{"formula": "ZrO2/crystalline Ta3MoN4 interface, with 7 O/nm² at the interface", "xc": "r2SCAN with HSE06 band edges", "remark": "a learned potential made the glass; doubtful", "hole barrier [eV]": 3.076}
{"formula": "P-3m1 BaMg2Sb2(0001) on P-4m2 InGaAs2(100) [zincblende (110)]", "xc": "r2SCAN+rVV10 with HSE06 band edges", "valence offset (film less substrate) [eV]": 0.00, "conduction offset (film less substrate) [eV]": 0.61}
{"formula": "orthorhombic BaTiO3 (010)/orthorhombic ThS2 (011) interface", "xc": "r2SCAN+rVV10 with HSE06 band edges", "valence offset (film less substrate) [eV]": -2.17, "conduction offset (film less substrate) [eV]": -0.31}
{"formula": "WC-type ZrTe (10-10) on a cubic CdTe (110) substrate", "xc": "r2SCAN+rVV10", "shortest distance across [Å]": 3.82, "interface dipole [eV]": 0.06}